{"formula": "O vacancy with added NH near the interface of SiO2 on Si(001) (model 2)", "case": "0.2 Å into the amorphous SiO2 from interface 1", "xc": "HSE06", "remark": "one site in one model; one charge is only metastable; the passivant doesn't stay bonded at the defect; this method missed its lab check", "trap energy E_T − E_V for the 0/-1 transition, referenced to the Si valence band [eV]": 3.02, "trap energy E_T − E_V for the 0/-2 transition, referenced to the Si valence band [eV]": 2.12, "trap energy E_T − E_V for the -1/-2 transition, referenced to the Si valence band [eV]": 1.21}
{"formula": "missing Si atom close to the Si₄O₅N₂/Si(001) heterointerface", "case": "3.3 Å into the Si from interface 2, at a site bonded to 4 Si", "xc": "TASK", "remark": "one site in one model; one charge is only metastable; includes a wider rearrangement of the stack; the carrier is trapped on other atoms nearby; its rebonding leaves an atom further out short of a bond; not converged with the cell's size; a broken-symmetry spin state; the same calculation in HSE06 missed its lab check", "trap energy E_T − E_V for the 0/-1 transition, referenced to the Si valence band [eV]": 1.01}